Calculated properties

Compound; Symmetry; Case; Method; Remark; Formation energy E_f [eV]
Mg₃Y₃PtPd₂ intermetallic; P31m; neutral vacancy on the yttrium sublattice, 54-atom simulation cell, with respect to the elemental phases; DFT (PBEsol); -; 2.65
La₂Rh₃Al intermetallic; R3̄m; neutral lanthanum-on-aluminum antisite, 24-atom simulation cell, with respect to the elemental phases; DFT (r2SCAN); -; 2.58
YbCd2Sb2; P-3m1; neutral C interstitial, 30-atom cell, from the pure elements; DFT (PBEsol); -; 6.29
ZrAuCu₄ intermetallic; F4̄3m; neutral vacancy on the zirconium sublattice, 24-atom simulation cell, with respect to the elemental phases; PET-OMAD-S (machine-learned potential); -; 3.39
ordered Ga₀.₃₇₅Al₀.₆₂₅As; Cm; neutral vacancy on the aluminum sublattice (site 2 of 4), 32-atom simulation cell, with respect to the elemental phases; DFT (r2SCAN); -; 4.35
Ba2CuBiO6; I4/mmm; neutral Cu vacancy, 40-atom cell, from the pure elements; rMS-RPBEl; doubtful: it includes the strain energy of another functional's geometry; 3.96
FeCo5Al6; Cmmm; neutral Al-on-Co antisite (site 3 of 3), 36-atom cell, from the pure elements; SevenNet-0 (machine-learned potential); -; 1.17
Zr5BN4; I4/m; neutral Zr vacancy (next to 1 B and 5 N), 30-atom cell, from the pure elements; PET-MAD-S 1.6 (machine-learned potential); -; 4.53